Calculated properties

TaMoS2Se2 [P-6m2], Re_Ta, substituted fraction x = 1/4 / PET-OMat-S (machine-learned potential) (remark: doubtful: it includes the strain energy of another functional's geometry) / substitutional energy 1.06 eV
magnesium cadmium zinc oxide (Mg2CdZn3O6) [P3m1], H_O (site 3 of 6), substituted fraction x = 1/18 / SevenNet-0 (machine-learned potential) / substitutional energy 4.49 eV
ordered Ti0.5Zr0.5N [R-3m], P_N, substituted fraction x = 1/14 / PBE / substitutional energy 3.06 eV
tantalum niobium carbide (Ta2NbC3) [P-3m1], Sn_Nb, substituted fraction x = 1/4 / r²SCAN / substitutional energy 5.79 eV
lithium magnesium silicide (Li2MgSi) [P-43m], Pt_Li (site 1 of 3), substituted fraction x = 1/16 / PET-OMat-S (machine-learned potential) / substitutional energy -0.99 eV
vanadium molybdenum nitride (VMo3N4) [P-3m1], Mn_V, substituted fraction x = 1/4 / PBEsol (remark: doubtful) / substitutional energy 1.72 eV
TiMoS3Te [P3m1], Sb substituting for Ti, 1 in 4 / rev-vdW-DF2 / substitutional energy 3.74 eV
zirconium tantalum carbide (ZrTa2C3) [P-3m1], Mn_Zr, substituted fraction x = 1/4 / PBEsol / substitutional energy 3.67 eV
copper silver gallium selenide (CuAgGa2Se4) [I-4], Pb_Cu, substituted fraction x = 1/4 / MACE-MPA-0 (machine-learned potential) / substitutional energy 0.61 eV
anti-NiAs-type NbN, O_N, substituted fraction x = 1/18 / LDA (remark: doubtful: it includes the strain energy of another functional's geometry) / substitutional energy -0.48 eV
zinc lead tin phosphide (Zn3PbSn2P6) [P-4m2], Se_P (site 2 of 3), substituted fraction x = 1/12 / PBE / substitutional energy -0.12 eV
La2Ti2O7 [Cmc21], In substituting for Ti (site 2 of 2), 1 in 8 / PBEsol / substitutional energy 7.16 eV
ScGe2SbTe5 [P3m1], In_Ge (site 2 of 2), substituted fraction x = 1/8 / LDA (remark: doubtful: it includes the strain energy of another functional's geometry) / substitutional energy -0.24 eV
strontium copper oxide (SrCu2O2) [Fddd], Ag_Sr, substituted fraction x = 1/6 / LAK (remark: doubtful: it includes the strain energy of another functional's geometry) / substitutional energy 4.97 eV
yttrium indium nitride (Y3In2N5) [R-3m], Pb_In, substituted fraction x = 1/6 / SevenNet-l3i5 (machine-learned potential) / substitutional energy 1.79 eV
MoNbS2Se2 [P-6m2], P_Se, substituted fraction x = 1/8 / PET-OMat-S (machine-learned potential) (remark: doubtful: it includes the strain energy of another functional's geometry) / substitutional energy 1.21 eV
HfNbCN [P-6m2], O_C, substituted fraction x = 1/8 / r²SCAN (remark: doubtful: it includes the strain energy of another functional's geometry) / substitutional energy -2.94 eV
AlB2-type NbB2, Ti_Nb, doped at 1 in 8, biaxially strained by +1.2% in the (0001) plane / LDA (remark: doubtful: it includes the strain energy of another functional's geometry) / substitutional energy -1.12 eV
C15 ZrMo2 [Fd-3m], Sc_Zr, substituted fraction x = 1/8 / r²SCAN / substitutional energy 0.41 eV
rutile RuO2, Nb_Ru, substituted fraction x = 1/8 / r²SCAN / substitutional energy -5.07 eV
hafnium nitride (HfN) [P63/mmc], S_N, doped at 1 in 18, biaxially strained by -3% in the (0001) plane / PBE / substitutional energy 3.42 eV
ordered Si0.5Ge2.5N4 [Cc], S_N (site 6 of 8), substituted fraction x = 1/16 / MACE-MPA-0 (machine-learned potential) / substitutional energy 0.97 eV
Ni-Zn-Al compound NiZnAl4 [I422], Ag_Zn, substituted fraction x = 1/4 / PBEsol / substitutional energy 0.31 eV
tantalum tungsten molybdenum nitride (TaWMoN3) [P3m1], O_N (next to 3 Mo and 3 Ta), substituted fraction x = 1/12 / PBE / substitutional energy -1.30 eV
thorium antimonide (ThSb2) [Cmme], As_Sb (5-fold site), doped at 1 in 16, biaxially strained by +1.5% in the (110) plane / PET-MAD-S 1.6 (machine-learned potential) / substitutional energy -0.41 eV
Mn-Fe-Al compound MnFe2Al [Immm], Ga_Al, biaxial ε∥ = +0.75% in (100) ({110} in cubic indices), 1/8 substitution / MACE-MPA-0+D3(BJ) (machine-learned potential) / substitutional energy 0.56 eV
titanium antimonide (Ti4Sb3) [I-43d], Cd_Sb, substituted fraction x = 1/12 / PET-OMat-S (machine-learned potential) / substitutional energy 1.39 eV
Pa-Ir compound PaIr3 [P4/mmm], Ag_Ir (site 2 of 2), doped at 1 in 24, biaxially strained by +2.4% in the (001) plane / PET-OMat-S (machine-learned potential) / substitutional energy 1.46 eV
ordered Si0.5Ge0.125Sn0.375 [Cm], Sb_Ge, substituted fraction x = 1/4 / LDA (remark: doubtful: it includes the strain energy of another functional's geometry) / substitutional energy 0.65 eV
lead zirconium titanium oxide (Pb3ZrTi2O9) [Cmm2], Ta_Ti, substituted fraction x = 1/4 / PBEsol (remark: doubtful: it includes the strain energy of another functional's geometry) / substitutional energy 1.01 eV
AlGa2P2As [Imm2], N_P (next to 2 Al and 2 Ga), substituted fraction x = 1/10 / PBE / substitutional energy 0.52 eV
TiVSiGe [Pmm2], Ta_Ti (next to 4 Ge, 2 Si and 6 Ti), substituted fraction x = 1/8 / PBE / substitutional energy 0.58 eV